cubic MgSe(100) deposited on rhombohedral KLaS₂(10-14); r²SCAN+rVV10 with HSE06 band edges; valence band offset (MgSe relative to KLaS₂): 0.92 eV; conduction band offset (MgSe relative to KLaS₂): 0.01 eV
I-42d AgAlSe2(101) on I-42d AgGaSe2(101); r²SCAN+rVV10 with HSE06 band edges (remark: not checked against measurements); valence band offset (AgAlSe₂ relative to AgGaSe₂): -0.35 eV; conduction band offset (AgAlSe₂ relative to AgGaSe₂): 0.58 eV
AlGaN₂(0001)–CoGa interface; r²SCAN; energy per unit interface area: 1.06 J/m^2
C(111) (diamond structure) covered by La(001); r²SCAN+rVV10; interlayer distance at the interface: 2.16 angstrom